Simulation summary

SrLaZn4 (space group Pmmm, no. 47) was studied in r2SCAN meta-GGA, where its ρλ figure of merit along the worst transport axis equals 15.7 ×10⁻¹⁶ Ω m².

PtCuAl (space group C2/m, no. 12) was studied in r2SCAN meta-GGA, where its ρλ figure of merit along the worst transport axis equals 11.0 ×10⁻¹⁶ Ω m².

Within r2SCAN meta-GGA, Ti6Rh5Ga (space group Immm, no. 71) is found to have a ρλ figure of merit along the worst transport axis of 19.3 ×10⁻¹⁶ Ω m².

Sc5FeCu4 (space group P4/mmm, no. 123) was studied in r2SCAN meta-GGA, where its ρλ figure of merit along the worst transport axis equals 15.2 ×10⁻¹⁶ Ω m² and its current spin polarisation P equals 24 %.

CaPdAlSi2 (space group I-4m2, no. 119) was studied in r2SCAN meta-GGA, where its ρλ figure of merit along the worst transport axis equals 23.1 ×10⁻¹⁶ Ω m².

La3MgAl2O9 (space group P-3m1, no. 164) was studied in r2SCAN meta-GGA, where its ρλ figure of merit along the worst transport axis equals 50.1 ×10⁻¹⁶ Ω m² and its current spin polarisation P equals -99 %.

BiNiO3 (space group R-3, no. 148) was studied in r2SCAN+U, where its ρλ figure of merit along the worst transport axis equals 94.9 ×10⁻¹⁶ Ω m² and its current spin polarisation P equals 79 %.

Ba2MgAu4Ge3 (space group P-4m2, no. 115) was studied in r2SCAN meta-GGA, where its ρλ figure of merit along the worst transport axis equals 29.5 ×10⁻¹⁶ Ω m².

SrPtGaGe2 (space group I-4m2, no. 119) was studied in r2SCAN meta-GGA, where its ρλ figure of merit along the worst transport axis equals 33.6 ×10⁻¹⁶ Ω m².

Within r2SCAN meta-GGA, Y2NiGaGe5 (space group Amm2, no. 38) is found to have a ρλ figure of merit along the worst transport axis of 74.0 ×10⁻¹⁶ Ω m².

CaInGa4 (space group P6/mmm, no. 191) was studied in r2SCAN meta-GGA, where its ρλ figure of merit along the worst transport axis equals 19.1 ×10⁻¹⁶ Ω m².

Within r2SCAN meta-GGA, Y2Au3ZnAl4 (space group P-4m2, no. 115) is found to have a ρλ figure of merit along the worst transport axis of 17.6 ×10⁻¹⁶ Ω m².

LaSn2Se4 (space group Cmcm) was studied in r2SCAN+rVV10, where its ρλ figure of merit along the worst transport axis equals 41.4 ×10⁻¹⁶ Ω m².

Zr2Co3Ga5 (space group Ibam, no. 72) was studied in r2SCAN meta-GGA, where its ρλ figure of merit along the worst transport axis equals 47.7 ×10⁻¹⁶ Ω m² and its current spin polarisation P equals 52 %.

Within r2SCAN meta-GGA, RbCoOsP2 (space group I-4m2, no. 119) is found to have a ρλ figure of merit along the worst transport axis of 212 ×10⁻¹⁶ Ω m².

Ti2MnCoPt2Al2 (space group P-4m2, no. 115) was studied in r2SCAN meta-GGA, where its ρλ figure of merit along the worst transport axis equals 134 ×10⁻¹⁶ Ω m².

Within r2SCAN meta-GGA, Sr2CoPdN (space group P4/mmm, no. 123) is found to have a ρλ figure of merit along the worst transport axis of 166 ×10⁻¹⁶ Ω m².

Ba3Ni2P4 (space group C2/m, no. 12) was studied in r2SCAN meta-GGA, where its ρλ figure of merit along the worst transport axis equals 130 ×10⁻¹⁶ Ω m².

ScTaP (space group Pnma, no. 62) was studied in r2SCAN meta-GGA, where its ρλ figure of merit along the worst transport axis equals 46.2 ×10⁻¹⁶ Ω m².

Ta3NbRu (space group C2/m) was studied in r2SCAN meta-GGA, where its ρλ figure of merit along the worst transport axis equals 18.7 ×10⁻¹⁶ Ω m².

Within r2SCAN meta-GGA, Mg6RhGa12 (space group R-3, no. 148) is found to have a ρλ figure of merit along the worst transport axis of 19.0 ×10⁻¹⁶ Ω m².

Nb14WIn (space group P4/mmm, no. 123) was studied in r2SCAN meta-GGA, where its ρλ figure of merit along the worst transport axis equals 8.93 ×10⁻¹⁶ Ω m².

Within r2SCAN meta-GGA, Zr3Rh2In3 (space group P-62m, no. 189) is found to have a ρλ figure of merit along the worst transport axis of 35.4 ×10⁻¹⁶ Ω m².

Sr4PdPt2 (space group Cm) was studied in r2SCAN meta-GGA, where its ρλ figure of merit along the worst transport axis equals 80.2 ×10⁻¹⁶ Ω m².

UIrB3 (space group P63/mmc) was studied in r2SCAN meta-GGA, where its ρλ figure of merit along the worst transport axis equals 18.9 ×10⁻¹⁶ Ω m² and its current spin polarisation P equals -2 %.

Sc3RhPt3 (space group R-3, no. 148) was studied in r2SCAN meta-GGA, where its ρλ figure of merit along the worst transport axis equals 25.0 ×10⁻¹⁶ Ω m².

Within r2SCAN meta-GGA, YHf2In4 (space group I4/mmm, no. 139) is found to have a ρλ figure of merit along the worst transport axis of 25.2 ×10⁻¹⁶ Ω m².

Within r2SCAN meta-GGA, MgV4Ru5 (space group P4/mmm, no. 123) is found to have a ρλ figure of merit along the worst transport axis of 77.3 ×10⁻¹⁶ Ω m² and a current spin polarisation P of 12 %.

Nb4AuZnC2 (space group P-6m2) was studied in r2SCAN meta-GGA, where its ρλ figure of merit along the worst transport axis equals 19.0 ×10⁻¹⁶ Ω m².

Within r2SCAN meta-GGA, Ti5As3N (space group P63/mcm, no. 193) is found to have a ρλ figure of merit along the worst transport axis of 26.4 ×10⁻¹⁶ Ω m².

1T-MoS2 (space group P-3m1) was studied in r2SCAN+rVV10, where its ρλ figure of merit along the worst transport axis equals 55.3 ×10⁻¹⁶ Ω m².

Nb14MoRu (space group Cmmm, no. 65) was studied in r2SCAN meta-GGA, where its ρλ figure of merit along the worst transport axis equals 10.0 ×10⁻¹⁶ Ω m².